First-principles data

| Compound | Case | Theory | Remark | Segregation energy relative to the film center (negative if favorable) [eV per Gd] |
|---|---|---|---|---|
| vacuum-separated HfO2 (101) slab containing 6 cation planes and constructed from the tetragonal structure (space group P42/nmc) | indexed using lattice constants 3.6 × 3.6 × 5.2 Å, uncoated, 1 V_O and 2 Hf-site Gd per lateral cell of 45 Å², dopants confined to the outermost cation plane | r²SCAN on r²SCAN+rVV10 geometries | the same calculation in r2SCAN+rVV10 missed its lab check; the doped film is only metastable; the doped film is only metastable with the dopants in the middle | -0.751 |